formula & symmetry & method & result \\
\hline
orthorhombic TaV$_5$W$_6$ & Immm, orthorhombic & r2SCAN & unscreened Drude plasma frequency ħω_p 7.05 eV; unscreened plasma energy (minimum over polarisation directions) 6.72 eV; total solar absorptance of an opaque surface 35 %; luminous transmittance of a 10 nm thick film 18 %; spectral width of the hyperbolic regime 0.00 eV; average interband dielectric loss factor ε″ over the 800–2500 nm band 26 \\
Ni5ZnP & P4/mmm & r2SCAN & ΔH$_f$ -0.33 eV atom⁻¹ \\
monoclinic CaAg$_2$Ge & Cm, monoclinic & r2SCAN & cell volume per atom 20.8 Å3/atom \\
Mg6AgAl2 & P-62m & r2SCAN & imaginary part of the interband dielectric function at 3 eV 6.0; imaginary part of the interband dielectric function at 5 eV 1.2 \\